3R-CuInO2, (10-10) slab, 4.8 Å slab / DFT (PBEsol) / surface formation energy: 1.46 J/m²
Al2N5Sc3 in C2/m, (100) slab, 17.7 Å slab / DFT (PBE) (remark: doubtful: it includes the strain energy of another functional's geometry) / surface formation energy: 3.26 J/m²
AlGaN2 in P4/mmm, (110) slab, 12.4 Å slab / r2SCAN+SOC / surface formation energy: 1.25 J/m²
wurtzite InSb, (11-20) slab, 6.9 Å slab / PET-OMAD-S (machine-learned potential) / surface formation energy: 0.39 J/m²
PbSiGe2 in P3m1, (11-20) surface, 8.3 Å film / DFT (PBEsol) / surface formation energy: 0.68 J/m²
HfO4Zr in Pc, (010) slab, 15.1 Å slab / DFT (PBEsol) / surface formation energy: 1.90 J/m²
O8Ta3W in Cmmm, (010) slab, 10.6 Å slab / DFT (PBE) / surface formation energy: 1.27 J/m²
AgInS2 in Pna2_1, (110) slab, 10.6 Å slab / PW91 (remark: doubtful: it includes the strain energy of another functional's geometry) / surface formation energy: 0.43 J/m²
fluorite-type Cl2Sr, (111) slab, 4.0 Å slab / r2SCAN+rVV10+SOC / surface formation energy: 0.30 J/m²
chalcopyrite AgGaS2 in I-42d, (110) surface, 6.1 Å film / SCAN (remark: doubtful: it includes the strain energy of another functional's geometry) / surface formation energy: 0.49 J/m²
L21 AlAu2Mn, (110) slab, 9.0 Å slab / MACE-MPA-0 (machine-learned potential) / surface formation energy: 0.84 J/m²
InLiO in P4/mmm, (110) slab, 4.1 Å slab / WC (remark: doubtful: it includes the strain energy of another functional's geometry) / surface formation energy: 0.54 J/m²
CGe2Si in P3m1, (11-20) slab, 5.3 Å slab / DFT (PBEsol) / surface formation energy: 0.86 J/m²
CuNi2Zn in Fm-3m, (110) slab, 6.0 Å slab / WC (remark: doubtful: it includes the strain energy of another functional's geometry) / surface formation energy: 1.99 J/m²
Cd3SSeTe in P3m1, (11-20) slab, 8.8 Å slab / DFT (PBE) / surface formation energy: 0.21 J/m²
Mg2Pt3O8 in R-3m, (0001) surface, 4.8 Å film / MACE-MPA-0+D3(BJ) (machine-learned potential) / surface formation energy: 1.08 J/m²